Computed values

At the rev-vdW-DF2 level, the band of the O-H stretch of OH bonded to Zr (the highest in wavenumber of 3 such; one mode per cell) at the reacting site before the step Zr-O-H* + Hf(NMe2)4 → Zr-O-Hf(NMe2)3* + HNMe2 (earlier: ZrCl4 binds at O-H and loses Cl as HCl, then H2O replaces the grafted group's Cl with OH, releasing HCl (three times)) on alpha-cristobalite SiO2 (101) surface carrying 4.9 × 10¹⁴ single silanols/cm² (1.6 nm² supercell) shows an avg. bond length (stretching bonds) of 0.965 Å.

At the DFT (PBEsol) level, the band of the antisymmetric Si-N stretch of N bonded to Hf and two Si (one mode per cell) at the reacting site after the step N-HfCl(NH2)2* + NH3 → N-Hf(NH2)3* + HCl (earlier: HfCl4 binds at N-H and loses Cl as HCl, then NH3 replaces the grafted group's Cl with NH2, releasing HCl (twice)) on β-Si3N4(0001) with surface densities of 6.0 nm⁻² for NH2 and 6.0 nm⁻² for NH (1.5 nm² supercell) (remark: the product may have lower forms) shows an avg. bond length (stretching bonds) of 1.704 Å.